DFT results

r²SCAN-D4//ωB97X-D3(BJ) run on an intermediate of the gas-phase ligand exchange ScCp2Cl + Al(CH3)3 → Sc(CH3)Cp2 + Al(CH3)2Cl, singlet, with both the old and the new bonds (remark: not checked against measurements) finished: ΔH(298 K) relative to separated reactants = -113.2 kJ/mol
r²SCAN-D4//ωB97X-D3(BJ) run on reactant complex of the gas-phase protolysis Hf(N(CH3)2)3Cp + CH3OH → Hf(N(CH3)2)2(CH3O)Cp + HN(CH3)2, spin-zero state (remark: not checked against measurements) finished: ΔH(298 K) relative to separated reactants = -31.4 kJ/mol
ωB97M-V//ωB97X-D3(BJ) run on the reactant complex of the gas-phase abstraction Nb(CH3)3Cl2 + SiCl3 → Nb(CH3)3Cl + SiCl4, doublet (remark: not checked against measurements) finished: ΔH(298 K) relative to separated reactants = -14.6 kJ/mol
ωB97M-V//ωB97X-D3(BJ) run on reactant complex of the gas-phase ligand exchange Cu(acac)2 + Al(CH3)3 → Cu(acac)(CH3) + Al(acac)(CH3)2, doublet; acac: acetylacetonate (remark: not checked against measurements) finished: ΔH(298 K) relative to separated reactants = -94.2 kJ/mol